Compound	System	Method	Remark	Base-10 logarithm of the zero-point-corrected forward rate in s⁻¹ at 125 °C	Base-10 logarithm of the zero-point-corrected forward rate in s⁻¹ at 400 °C
a Si dangling bond (backed by three O) near the interface of SiO2 on Si(001) (model 2)	2.6 Å into the amorphous SiO2 from interface 1, total charge +1, reaction: Si-H + H on an anion → bare Si + H2	HISS + transition-state theory with a kT/h prefactor	one path at one site in one model; the reactants have a lower arrangement; the same calculation in HSE06 missed its lab check	-1.0	4.9